formula	symmetry	case	functional	result
PtNi5	No. 187	biaxial ε∥ = +0.75%, (0001) plane	r2SCAN	mean density of states in a window of roughly ±0.2 eV centred on EF 1.388 states/eV per atom; spin polarization near EF -77.61 %; max. atomic spin moment ms 0.859 μ_B; strain energy 1.825 meV per atom; ⟨σ∥⟩ (tension positive) 2.980 GPa
Y6InBiO2	Fm-3m	+1% uniaxial strain along [110]	LDA	mean density of states in a window of roughly ±0.2 eV centred on EF 0.856 states/eV per atom; strain energy 0.647 meV per atom; applied uniaxial stress (σ > 0 for tension) 0.933 GPa
Hf2ZrS4Te2	No. 156	at a pressure of 1 GPa	rVV10	mean density of states in a window of roughly ±0.2 eV centred on EF 0.271 states/eV per atom
hcp Au	P63/mmc	+1% uniaxial strain along [11-20], other dimensions held	HSE06	mean density of states in a window of roughly ±0.2 eV centred on EF 0.263 states/eV per atom; mean carrier speed at the Fermi energy 14.24 10⁵ m/s
Zn3SnO	No. 221	-	EV93	mean density of states in a window of roughly ±0.2 eV centred on EF 0.353 states/eV per atom
MgRhZn	No. 6	-	r2SCAN	mean density of states in a window of roughly ±0.2 eV centred on EF 0.319 states/eV per atom
eta-AuSn4	No. 68	biaxial ε∥ = +1.6%, (010) plane	r²SCAN+SOC	mean density of states in a window of roughly ±0.2 eV centred on EF 0.426 states/eV per atom; strain energy 2.752 meV per atom; ⟨σ∥⟩ (tension positive) 1.083 GPa
ZrNbSn	I4/mmm	+2% biaxial strain in the (110) plane	r²SCAN+D3(BJ)-ATM	mean density of states in a window of roughly ±0.2 eV centred on EF 0.539 states/eV per atom; strain energy 16.58 meV per atom; ⟨σ∥⟩ (tension positive) 6.044 GPa